DFT results

| Compound | Functional | Remark | Result | experimental value |
|---|---|---|---|---|
| zirconium nitride in contact with gallium phosphide (100) | r²SCAN with HSE06 band edges | this method failed a lab check: a barrier's change between two contacts on one III–V crystal; this method failed a lab check: a barrier's change between two nitrides or other such compounds on Si or Ge | electron barrier 1.04 eV; hole barrier 1.20 eV | - |
| Nb3Pb in contact with AlGaN2(10-10) | r²SCAN with HSE06 band edges | this method failed its lab check | electron barrier 1.85 eV; hole barrier 2.34 eV | - |
| interface between gold(001) and andalusite-type Al2SiO5(101) | r²SCAN+rVV10 with HSE06 band edges | - | electron barrier 3.53 eV | - |
| Fm-3m YP(100) on R3m MoS2(0001) | r²SCAN+rVV10 with HSE06 band edges | this method failed a lab check: a barrier's change between two metals on one substrate | electron barrier 0.30 eV; hole barrier 1.11 eV | - |
| C49-TiSi2 in contact with 4H-SiC(0001) | r²SCAN with HSE06 band edges | this method failed its lab check | electron barrier 1.02 eV; hole barrier 2.11 eV | - |
| ErSi on Si(111) | r²SCAN with HSE06 band edges | this method failed its lab check; 4f levels left out | electron barrier 0.43 eV; hole barrier 0.68 eV | ErSi on Si: Schottky barrier for electrons = 0.28 eV (film, to inversion layer on p-type Si), Schottky barrier for holes = 0.84 eV (p-type substrate) |
| Cmce CoGe2(110) on I-42d CdGeAs2(100) | r²SCAN+rVV10 with HSE06 band edges | this method failed a lab check: a barrier's change between two metals on one substrate | electron barrier 0.12 eV; hole barrier 0.33 eV | - |
| Nb3Au2 on GaP(001) | r²SCAN with HSE06 band edges | this method failed its lab check | electron barrier 1.35 eV; hole barrier 0.88 eV | - |
| iridium in contact with germanium(110) | r²SCAN with HSE06 band edges | - | electron barrier 0.52 eV; hole barrier 0.13 eV | Ir on Ge: Schottky barrier for electrons = 0.42 eV (300 K, n-type; average where reported values spread) |
| dinickel silicide in contact with silicon(100), with Sc segregation | r²SCAN with HSE06 band edges | this method failed its lab check | electron barrier 0.43 eV; hole barrier 0.69 eV | - |
| trinickel diselenide (01-12) (R32)/gadolinium titanate (110) (Fd-3m) contact | r²SCAN+rVV10 with HSE06 band edges | this method failed a lab check: a barrier's change between two metals on one substrate; 4f levels left out | electron barrier 1.64 eV; hole barrier 2.85 eV | - |
| AuZn(110) (Pm-3m)/dysprosium oxide (110) (Ia-3) contact | r²SCAN+rVV10 with HSE06 band edges | this method failed a lab check: a barrier's change between two metals on one substrate; 4f levels left out | electron barrier 1.90 eV; hole barrier 3.59 eV | - |
| HfRu in contact with cadmium telluride (110) | r²SCAN with HSE06 band edges | this method failed its lab check | electron barrier 0.09 eV; hole barrier 1.16 eV | - |
| diyttrium carbide (10-14) (R-3m)/strontium yttrium oxide (001) (Pnma) contact | r²SCAN+rVV10 with HSE06 band edges | this method failed a lab check: a barrier's change between two metals on one substrate | electron barrier 0.73 eV; hole barrier 4.57 eV | - |
| Ni2Si on InAlAs2(110) | r²SCAN with HSE06 band edges | this method failed a lab check: a barrier's change between two contacts on one III–V crystal; this method failed a lab check: a barrier's change between two nitrides or other such compounds on Si or Ge | electron barrier 0.40 eV; hole barrier 0.96 eV | - |
| scandium monosilicide in contact with silicon(111), with Au segregation | r²SCAN with HSE06 band edges | this method failed its lab check | electron barrier 0.48 eV; hole barrier 0.64 eV | - |